Calculations on LaAuO2 (space group P63/mmc) with HSE yield a theoretical energy band gap of 3.7 eV. Calculations on CaZrNbIr2 (space group I-4m2) with r²SCAN yield a DOS at EF with SOC of 0.50 per eV per atom and a cohesive energy Ec including the spin-orbit interaction of 6.02 eV/atom. Calculations on BaAu2SnBi (space group P21/m) with r²SCAN+rVV10 yield a ħω_p (intraband, unscreened) of 3.93 eV, a lowest of the three principal unscreened plasma energies of 3.04 eV, a ħω of the lowest plasmon of 10.84 eV, a −Re(ε)/Im(ε) at a wavelength of 633 nm of 0.02, a percentage of solar radiation absorbed by an opaque slab of 41 % and a daylight transmittance of a 10 nm film of 31 %. Calculations on RbZnBrCl2 (space group P21/m) with r²SCAN+rVV10 yield a theoretical energy band gap of 4.7 eV. Calculations on Sr3W2O9 (space group R-3c) with r²SCAN yield a theoretical Eg^dir (with SOC) of 3.87 eV. Calculations on Zr6CuSb2 (space group P-62m) with r²SCAN (remark: metallic, and in good metals electrons carry most of the heat) yield a Pugh's ratio B/G of 1.78, a compressional wave velocity of 5.34 km/s, a vt of 3.03 km/s, a mean acoustic wave velocity of 3.37 km/s, a Debye temp. of 360 K and a κL,min of 0.82 W/m-K. Calculations on Rh4Sb (space group I4/m) with r²SCAN yield a first-neighbor distance r(Rh–Sb) of 2.69 Å. Calculations on Ni5(SeO3)4Br2 (space group P-1) with r²SCAN+U yield a Néel transition temperature of 27 K, a mean-field ordering temperature of 48 K, a ΘCW of -29 K, a spin-wave bandwidth of 16 meV, a speed of the fastest magnons of 2.0 km/s and a lowest spin-wave speed c_min of 0.81 km/s. With r²SCAN+rVV10, we obtain for Tl3LaPr2Te6 (space group C2/m) a first-neighbor distance r(Pr–Te) of 3.20 Å, a first-neighbor distance r(La–Te) of 3.22 Å and a first-neighbor distance r(Tl–Te) of 3.44 Å. With r²SCAN shifted to the HSE06 gap, we obtain for CaMg2WN4 (space group Pmn21) a refractive index n (λ → ∞) of 2.21, a clamped-ion dielectric permittivity ε(∞) of 4.87, a refractive index at 589 nm of 2.28, a birefringence in the long-wavelength limit of 0.014, a birefringence value (Δn) at λ = 589 nm of 0.015 and a V-number of 22. Calculations on C7H14O6P2 (space group C2/c) with r²SCAN+rVV10 yield an electron density-of-states effective mass of 1.2 m_0, an effective density of states for electrons at T = 300 K of 3.3e+19 per cm³, a CB1–CB2 separation of 0.46 eV, a hole effective mass mp* of 37 m_0, a DOS effective mass m*_DOS (holes) of 23 m_0 and an effective DOS Nv (T = 300 K) of 2.7e+21 per cm³. With r²SCAN, we obtain for CsMgPdF5 (space group Imma) a formation energy relative to the convex hull of 7 meV per atom, an E_coh of 4.13 eV/atom and a theoretical density of 4.62 g/cm³. Calculations on Ba2ZnZrTe5 (space group Cmc21) with r²SCAN+rVV10 yield an energy separation between the two highest valence bands of 0.00 eV. With r²SCAN+U, we obtain for Fe3O4 (space group Imma) an electron effective mass along b of 1.1 m_0, a me* along a of 3.0 m_0 and an electron effective mass along c of 7.7 m_0. Calculations on PuNi4 (space group C2/m) with r²SCAN yield a bulk modulus B of 153 GPa. With r²SCAN, we obtain for Y2Ni4SnGe3 (space group P-4m2) an ε2^inter(3 eV) of 9.8 and an ε2^inter(5 eV) of 8.8.